First-principles data

Q: What does DFT (r2SCAN) give for an isolated sheet of ordered Zn<sub>0.75</sub>Cd<sub>0.25</sub>Br<sub>2</sub> (lattice fixed to that of Zn<sub>3</sub>CoBr<sub>8</sub>)?
A: The ionisation energy is 7.28 eV.

Task: estimate the DFT (r2SCAN) result for a sheet of Sb2Se2Te (+2.25% uniaxial strain in its plane, at right angles to a shortest lattice vector, other dimensions held).
Answer: ionisation energy 5.70 eV

Q: What does DFT-PBEsol give for an isolated sheet of ScSbSTe<sub>2</sub> (remark: doubtful)?
A: The ionisation energy is 4.37 eV.

Q: What does DFT-PBE give for an isolated sheet of GaTe (+6% in-plane uniaxial strain perpendicular to the shortest lattice vector, other dimensions fixed)?
A: The ionisation energy is 5.24 eV.

Task: estimate the DFT (r2SCAN) result for an isolated sheet of Ge<sub>2</sub>SbScSe<sub>5</sub> (biaxially strained in plane by +1%) (remark: doubtful).
Answer: ionisation energy 5.01 eV

Task: estimate the PBE0@PBE result for an isolated sheet of ordered In<sub>0.5</sub>Ga<sub>0.5</sub>Se.
Answer: ionisation energy 6.66 eV

Q: What does DFT (LDA) give for an isolated sheet of MoSSe (remark: doubtful)?
A: The ionisation energy is 5.66 eV.

Task: estimate the DFT (r2SCAN) result for an isolated sheet of ZrSSe (remark: doubtful).
Answer: ionisation energy 6.20 eV

Q: What does HSE06@PBE give for an isolated sheet of Bi<sub>2</sub>Se<sub>3</sub>?
A: The ionisation energy is 6.34 eV.

Task: estimate the DFT-PBEsol result for a sheet of MgCdCl4.
Answer: ionisation energy 7.85 eV

Task: estimate the DFT-PBEsol result for an isolated sheet of InGaSSe (remark: doubtful).
Answer: ionisation energy 5.93 eV

Task: estimate the DFT-PBEsol result for an isolated sheet of PbSb<sub>2</sub>Te<sub>4</sub>.
Answer: ionisation energy 5.06 eV

Task: estimate the DFT-PBE result for an isolated sheet of ordered AlSe<sub>0.5</sub>S<sub>0.5</sub> (remark: doubtful).
Answer: ionisation energy 5.97 eV

Task: estimate the r2SCAN+D4 result for an isolated sheet of InBiSb<sub>4</sub>Se<sub>6</sub>Te<sub>3</sub> (biaxially strained in plane by +2.4%) (remark: doubtful).
Answer: ionisation energy 5.66 eV

Q: What does HSE06@PBE give for an isolated sheet of GeSe?
A: The ionisation energy is 4.39 eV.

Task: estimate the revPBE result for an isolated sheet of ordered In<sub>0.5</sub>Ga<sub>0.5</sub>S (lattice fixed to that of InGaSe<sub>2</sub>).
Answer: ionisation energy 5.90 eV

Q: What does hybrid DFT (HSE06) give for an isolated sheet of WS<sub>2</sub> (uniaxial ε = -0.5% along the shortest lattice translation)?
A: The ionisation energy is 6.09 eV.

Task: estimate the hybrid DFT (HSE06) result for an isolated sheet of WMoS<sub>2</sub>Se<sub>2</sub>.
Answer: ionisation energy 5.89 eV

Q: What does PBEsol+D3 give for an isolated sheet of ordered InSe<sub>0.5</sub>S<sub>0.5</sub> (in-plane uniaxial ε = +4%, ⊥ shortest lattice translation)?
A: The ionisation energy is 6.06 eV.

Task: estimate the DFT-PBE result for a sheet of W3S5Se (remark: doubtful).
Answer: ionisation energy 5.38 eV

Q: What does DFT-PBEsol give for an isolated sheet of BiScSeTe<sub>2</sub> (uniaxial ε = +1.2% along the shortest lattice translation)?
A: The ionisation energy is 5.41 eV.

Q: What does PBEsol0 give for a sheet of SnS2?
A: The ionisation energy is 7.74 eV.

Task: estimate the HSE06@PBE result for an isolated sheet of As<sub>2</sub>S<sub>3</sub> (lattice fixed to that of As<sub>2</sub>Se<sub>3</sub>).
Answer: ionisation energy 6.09 eV

Q: What does DFT-PBE give for an isolated sheet of SnSSe (+1.5% in-plane uniaxial strain perpendicular to the shortest lattice vector, other dimensions fixed) (remark: doubtful)?
A: The ionisation energy is 6.44 eV.

Q: What does DFT (r2SCAN) give for a sheet of WSTe (-1% biaxial strain in its plane) (remark: doubtful)?
A: The ionisation energy is 4.46 eV.

Task: estimate the DFT (LDA) result for an isolated sheet of SnAs<sub>2</sub>Se<sub>2</sub>Te<sub>2</sub> (remark: doubtful).
Answer: ionisation energy 4.90 eV

Q: What does DFT-PBEsol give for an isolated sheet of HfZr<sub>2</sub>S<sub>6</sub> (+3% in-plane uniaxial strain perpendicular to the shortest lattice vector, other dimensions fixed)?
A: The ionisation energy is 6.37 eV.

Task: estimate the rSCAN result for an isolated sheet of V<sub>2</sub>MoO<sub>8</sub> (ε = +1% along the shortest lattice translation, zero transverse strain) (remark: doubtful).
Answer: ionisation energy 8.80 eV

Task: estimate the HSE03 result for an isolated sheet of GeSb<sub>2</sub>Te<sub>4</sub>.
Answer: ionisation energy 4.90 eV

Task: estimate the DFT (LDA) result for an isolated sheet of ordered W<sub>0.5</sub>Mo<sub>0.5</sub>S<sub>2</sub>.
Answer: ionisation energy 6.09 eV

Q: What does DFT (LDA) give for an isolated sheet of ordered GeS<sub>0.5</sub>Se<sub>0.5</sub> (biaxially strained in plane by +1.2%) (remark: doubtful)?
A: The ionisation energy is 5.03 eV.

Task: estimate the DFT (r2SCAN) result for an isolated sheet of WSe<sub>2</sub> (lattice fixed to that of WS<sub>2</sub>).
Answer: ionisation energy 5.17 eV